DFT results

Within transition-state theory on rev-vdW-DF2//r2SCAN+rVV10, the reaction N-H* + PH2(tBu) → N-PH2* + isobutane (PH2(tBu) = (tert-butyl)phosphine) on amorphous Si3N4 with 4.3 NH2 and 4.3 NH per nm² (1.16 nm² cell, gas at 10 Pa) (remark: this method missed its lab check on sticking probabilities; its edge-sharing tetrahedra may be unusually reactive; one patch of a glass that a learned potential made; the slab has a lower form; with estimated vibrations) is found to have a log10 of the net rate per site in s⁻¹, ignoring competing reactions (150 °C) of -27.3, a log10 of the net rate per site in s⁻¹, ignoring competing reactions (250 °C) of -22.2, a log10 of the net rate per site in s⁻¹, ignoring competing reactions (350 °C) of -18.7 and a log10 of the net rate per site in s⁻¹, ignoring competing reactions (450 °C) of -16.2. Within transition-state theory on ωB97M-V//r2SCAN+rVV10, the reaction MoOCl4 → MoOCl3* + Cl* on SiO2 (amorphous, dried, strained exposed Si, 1.4 free OH/nm²) (A = 1.45 nm², P = 10 Pa) (remark: r2SCAN+rVV10 missed its lab check on sticking probabilities; a higher saddle may lie on the way; an upper limit; no saddle was found; one patch of a glass that a learned potential made; the slab has a lower form) is found to have a log10 of the net rate per site in s⁻¹, ignoring competing reactions (150 °C) of 4.2, a log10 of the net rate per site in s⁻¹, ignoring competing reactions (250 °C) of 4.2, a log10 of the net rate per site in s⁻¹, ignoring competing reactions (350 °C) of 4.1 and a log10 of the net rate per site in s⁻¹, ignoring competing reactions (450 °C) of 4.1. Within transition-state theory on optB88-vdW//r2SCAN+rVV10, the reaction O-H* + HfCp(OMe)3 → O-Hf(OMe)3* + CpH (HfCp(OMe)3 = (cyclopentadienyl)trimethoxohafnium) at a full inhibitor layer of bis(dimethylamino)dimethylsilane (bound by SiMe2(NMe2)2 + H* → SiC4H12N* + C2H7N; 1.7 per nm²), less one molecule per cell, on amorphous HfO2 with 6.7 OH per nm² (1.19 nm² cell, gas at 10 Pa) (remark: not checked against measurements; a higher saddle may lie on the way; one patch of a glass that a learned potential made; with estimated vibrations) is found to have a log10 of the net rate per site in s⁻¹, ignoring competing reactions (150 °C) of 1.4, a log10 of the net rate per site in s⁻¹, ignoring competing reactions (250 °C) of 2.3 and a log10 of the net rate per site in s⁻¹, ignoring competing reactions (350 °C) of 0.8. The reaction [C5H7O2]* + Hf(NEtMe)4 → NEtMe* + [C5H7O2]Hf(NEtMe)3* (Hf(NEtMe)4 = tetrakis(ethylmethylamido)hafnium) at a full inhibitor layer of acetylacetone (enol) (bound by Hacac → C5H7O2* + ½ H2; 2.7 per nm²) on clean Cu(111) (A = 1.48 nm², P = 10 Pa) was studied in transition-state theory on rev-vdW-DF2//r2SCAN+rVV10 (remark: not checked against measurements; from a constrained structure, not a true saddle; the product can fall back, so it assumes a further step that takes 1 s; with estimated vibrations), where its log10 of the net rate per site in s⁻¹, ignoring competing reactions (150 °C) equals -12.8, its log10 of the net rate per site in s⁻¹, ignoring competing reactions (250 °C) equals -13.6 and its log10 of the net rate per site in s⁻¹, ignoring competing reactions (350 °C) equals -14.0. Within transition-state theory on r2SCAN+rVV10, the reaction N-H* + BCl3 → N-BCl2* + HCl on amorphous Si2N2O surface terminated with 1.7 NH2, 3.4 OH and 3.4 NH groups per nm² (A = 1.18 nm², P = 10 Pa) (remark: this method missed its lab check on sticking probabilities; includes a surface proton's move; its edge-sharing tetrahedra may be unusually reactive; one patch of a glass that a learned potential made; the adsorbed by-product has given its proton to another atom; the slab has a lower form; with estimated vibrations) is found to have a log10 of the net rate per site in s⁻¹, ignoring competing reactions (150 °C) of 4.2, a log10 of the net rate per site in s⁻¹, ignoring competing reactions (250 °C) of 4.3, a log10 of the net rate per site in s⁻¹, ignoring competing reactions (350 °C) of 4.3 and a log10 of the net rate per site in s⁻¹, ignoring competing reactions (450 °C) of 4.2. Within transition-state theory on optB88-vdW//r2SCAN+rVV10, the reaction Ru(cymene)(chd) → C16H21Ru* + H* (by C-H scission; Ru(cymene)(chd) = (1,3-cyclohexadiene)(p-cymene)ruthenium) at a full inhibitor layer of acetylacetone (enol) (bound by Hacac → C5H7O2* + ½ H2; 2.5 per nm²), less one molecule per cell, on clean Ru(0001) (A = 1.57 nm², P = 10 Pa) (remark: not checked against measurements; a spectator ligand has slipped on or left its metal; assumes that the H is carried off; other bonds change too; the top may be a constrained point on the way into the layer; with estimated vibrations) is found to have a log10 of the net rate per site in s⁻¹, ignoring competing reactions (150 °C) of 0.2, a log10 of the net rate per site in s⁻¹, ignoring competing reactions (250 °C) of -0.4 and a log10 of the net rate per site in s⁻¹, ignoring competing reactions (350 °C) of -0.7. The reaction O-H* + Ru(tmm)(CO)3 → O-Ru(CO)3(tmm·H)* (Ru(tmm)(CO)3 = tricarbonyl(trimethylenemethane)ruthenium) at a full inhibitor layer of acetylacetone (enol) (bound by Hacac + OH* → C5H7O2* + H2O; 3.0 per nm²), less one molecule per cell, on hydroxylated m-ZrO2(-111) with 4.5 bridging OH/nm² (A = 1.33 nm², P = 10 Pa) was studied in transition-state theory on ωB97M-V//r2SCAN+rVV10 (remark: not checked against measurements; the product can fall back, so it assumes a further step that takes 1 s; the reference layer relaxed to a lower form; with estimated vibrations), where its log10 of the net rate per site in s⁻¹, ignoring competing reactions (150 °C) equals -15.0, its log10 of the net rate per site in s⁻¹, ignoring competing reactions (250 °C) equals -14.7 and its log10 of the net rate per site in s⁻¹, ignoring competing reactions (350 °C) equals -14.5. The reaction O-H* + SiMe2(tBu)(NMe2) → O-SiMe2(tBu)* + HNMe2 (SiMe2(tBu)(NMe2) = (tert-butyl)(dimethylamino)dimethylsilane) on amorphous Al2O3 with 7.2 OH per 100 Å² of surface (A = 1.11 nm², P = 10 Pa) was studied in transition-state theory on optB88-vdW//r2SCAN+rVV10 (remark: r2SCAN+rVV10 missed its lab check on sticking probabilities; one patch of a glass that a learned potential made; the saddle may be that of another motion; the slab has a lower form), where its log10 of the net rate per site in s⁻¹, ignoring competing reactions (150 °C) equals -5.5, its log10 of the net rate per site in s⁻¹, ignoring competing reactions (250 °C) equals -5.2, its log10 of the net rate per site in s⁻¹, ignoring competing reactions (350 °C) equals -5.0 and its log10 of the net rate per site in s⁻¹, ignoring competing reactions (450 °C) equals -4.8. Within transition-state theory on HSE06-D3(BJ)//r2SCAN+rVV10, the reaction O-H* + RuO4 → O-RuO3(OH)* on amorphous WO3, OH coverage 4.1 nm⁻² (native WOx model) (A = 1.46 nm², P = 10 Pa) (remark: r2SCAN+rVV10 missed its lab check on sticking probabilities; a lower path may exist; one patch of a glass that a learned potential made; the product can fall back, so it assumes a further step that takes 1 s; the product isn't quite the equation's; with estimated vibrations) is found to have a log10 of the net rate per site in s⁻¹, ignoring competing reactions (150 °C) of -16.4, a log10 of the net rate per site in s⁻¹, ignoring competing reactions (250 °C) of -15.5, a log10 of the net rate per site in s⁻¹, ignoring competing reactions (350 °C) of -14.9 and a log10 of the net rate per site in s⁻¹, ignoring competing reactions (450 °C) of -14.4. Within transition-state theory on optB88-vdW//r2SCAN+rVV10, the reaction MoOF4 → MoF4* + O* at a full inhibitor layer of aniline (bound by aniline → C6H6N* + ½ H2; 2.0 per nm²) on bare W(110) (1.48 nm² cell, gas at 10 Pa) (remark: not checked against measurements; with estimated vibrations) is found to have a log10 of the net rate per site in s⁻¹, ignoring competing reactions (250 °C) of 4.2, a log10 of the net rate per site in s⁻¹, ignoring competing reactions (400 °C) of 4.0 and a log10 of the net rate per site in s⁻¹, ignoring competing reactions (550 °C) of 3.7. The reaction Hacac → acac* + H* (by O-H scission, with the H going to the surface's N; Hacac = acetylacetone (enol)) on bare TiN(100) (1.16 nm² cell, gas at 10 Pa) was studied in transition-state theory on rev-vdW-DF2//r2SCAN+rVV10 (remark: this method missed its lab check on sticking probabilities; a structure isn't fully relaxed; the product can fall back, so it assumes a further step that takes 1 s), where its log10 of the net rate per site in s⁻¹, ignoring competing reactions (150 °C) equals -4.0, its log10 of the net rate per site in s⁻¹, ignoring competing reactions (250 °C) equals -3.2, its log10 of the net rate per site in s⁻¹, ignoring competing reactions (350 °C) equals -4.6 and its log10 of the net rate per site in s⁻¹, ignoring competing reactions (450 °C) equals -5.9. Within transition-state theory on optB88-vdW//r2SCAN+rVV10, the reaction SiMe3(NMe2) → SiMe3* + NMe2* (with further changes of bonds; SiMe3(NMe2) = (dimethylamino)trimethylsilane) on bare C54-TiSi2(001) (1.57 nm² cell, gas at 10 Pa) (remark: r2SCAN+rVV10 missed its lab check on sticking probabilities; includes a rearrangement of the surface; other bonds change too; the product can fall back, so it assumes a further step that takes 1 s; the slab has a lower form) is found to have a log10 of the net rate per site in s⁻¹, ignoring competing reactions (150 °C) of -2.2, a log10 of the net rate per site in s⁻¹, ignoring competing reactions (250 °C) of -2.6, a log10 of the net rate per site in s⁻¹, ignoring competing reactions (350 °C) of -4.2 and a log10 of the net rate per site in s⁻¹, ignoring competing reactions (450 °C) of -5.6.